DFT results

atomic H on the stepped Ir(211) surface, H areal density 1.4 nm⁻², minimum-energy site; BEEF-vdW on rescaled rev-vdW-DF2 geometries (remark: the same calculation in rev-vdW-DF2 missed its lab check on pure metals); adsorption energy (H taken from gaseous ½ H2, negative if exothermic): -0.57 eV
Ru(0001), with a quarter layer of O in hcp hollows (2×2), C atom (bonded to H, 2 C and Ru; one of 9 alike) of intact adsorbed RuCp2, coverage 0.99 per nm²; PBEsol ΔSCF on r²SCAN+rVV10 geometries (remark: its lab check passed, but had no case like this; the hole is probably overscreened in this small cell; a charge-transfer final state, so the main line may lie higher); core-level C 1s binding energy (from the Fermi level, calibrated to one measured line): 284.89 eV
(100)-oriented β-ZrF4 surface, reaction Zr(py)* + pyridine(g) → Zr(py)2* (py = pyridine) at a top Zr atom (originally bonded to 6 F), 1.54 nm² supercell; RPBE//r²SCAN+rVV10 (remark: not checked against measurements; a state may be metastable); reaction energy of the ligand's uptake: 0.39 eV
the gas-phase dissociative ionization e⁻ + AlH → Al + H⁺ + 2 e⁻; CCSD(T)//ωB97X-D3(BJ) (remark: not checked against measurements); thermochemical threshold energy at 0 K: 16.66 eV
SiHCl* dissociation to SiCl* + H* over Si-terminated HfSi(210) (lattice constants b < c < a); harmonic transition-state theory on optB88-vdW//rev-vdW-DF2 (remark: the same calculation in rev-vdW-DF2 missed its lab check on barriers); log10 of the forward rate constant in s⁻¹ (200 °C): 8.7; log10 of the forward rate constant in s⁻¹ (300 °C): 9.5; log10 of the forward rate constant in s⁻¹ (400 °C): 10.0; log10 of the backward rate constant in s⁻¹ (300 °C, per site at unit coverages): 11.2
amorphous indium zinc oxide with an atomic In:Zn ratio of 1:1, Zn atom (bonded to 4 O at 1.91 to 2.10 Å), quenched structure 2, no defects; HSE06 on r²SCAN geometries (remark: such values missed their lab check; a learned potential made the glass); quadrupole coupling C_Q of ⁶⁷Zn: -22.7 MHz
S7Y5 (#12), r2SCAN-relaxed structure, b < c < a; r²SCAN + SOC + Boltzmann transport with a constant relaxation time (remark: the same calculation in r2SCAN missed its lab check on Hall coefficients for a constant mean free path; a component's sign depends on the scattering that is assumed; so anisotropic that a polycrystal's value can lie far from the mean); ordinary weak-field Hall coefficient at 295 K (negative if electron-like) (averaged over directions): -11.5 ×10⁻¹⁰ m³/C
gas-phase reaction Te(OtBu)2 + NH3 → Te(NH2)(OtBu) + tBuOH; CCSD(T)//PBE0-D3(BJ) (remark: not checked against measurements); reaction enthalpy at 298 K: 12.7 kJ/mol
clean TiN(100), methoxo(methyl)bis(methylcyclopentadienyl)hafnium adsorbed, 1.16 nm² supercell, gas pressure 10 Pa; transition-state theory on optB88-vdW//r²SCAN+rVV10 (remark: not checked against measurements); log10 of the equilibrium fractional coverage by the intact molecule, ignoring reactions (250 °C): -4.3
unsupported 10-cation-layer slab model of the (01-12) surface of α-Al2O3 (corundum, R-3c), indices in the a, b, c = 4.8, 4.8, 13.0 Å setting, adsorbate-free; r²SCAN+rVV10 (remark: not checked against measurements); surface energy (mean of both faces): 2.2 J/m²; energy relative to the bulk α (corundum, R-3c) phase: 332.0 meV per cation; magnitude of the difference between its faces' vacuum levels: 0.00 eV
gaseous Fe(C4H6), name: (butadiene)iron; binary-encounter-Bethe (BEB) theory on Hartree-Fock orbitals with an ωB97M-V threshold (remark: not checked against measurements; its ionization threshold is unsure; Hartree-Fock's electronic state may differ from DFT's); total electron-impact ionization cross section at 8 eV: 0.313 Å²; total electron-impact ionization cross section at 10 eV: 1.16 Å²; total electron-impact ionization cross section at 12 eV: 1.98 Å²; total electron-impact ionization cross section at 15 eV: 3.32 Å²; total electron-impact ionization cross section at 20 eV: 5.85 Å²; total electron-impact ionization cross section at 30 eV: 9.50 Å²
missing O atom with S added, near the boundary of amorphous Al2O3 on amorphous InGaZnO4, d_int = 2.4 Å (in a-InGaZnO4, from interface #1); DFT-HSE06 (remark: one site in one model; a metastable level; the glass itself may hold the carrier; this method missed its lab check); transition level above valence band of amorphous InGaZnO4 (+1/0): 0.79 eV